Computed values

Formula & Case & Functional & Remark & (+1/0) charge transition level above the VBM of Si0.75Ge0.25 [eV] & Thermodynamic transition level (+1/0), energy below the conduction band edge of Si0.75Ge0.25 [eV] & Thermodynamic transition level ε(+1/0) relative to the valence band maximum of amorphous SiO2 [eV] & Energy from the +1/0 transition level up to the amorphous SiO2 CBM [eV] & Thermodynamic transition level ε(+1/0) relative to the valence band maximum of amorphous HfO2 [eV] & Energy from the +1/0 transition level up to the amorphous HfO2 CBM [eV] \\
\hline
interstitial H near the interface of HfO2/SiO2 on Si0.75Ge0.25(001) strained to Si & 0.1 Å into the Si0.75Ge0.25 from interface 1, the upper (001) face of Si0.75Ge0.25 against SiO2, bonded to 1 Ge + 1 Si at charge +1, bonded to 1 Si at charge -1 & HSE06 & one site in one model; this method missed its lab check & 0.50 & 0.41 & 4.72 & 2.75 & 3.96 & 1.60 \\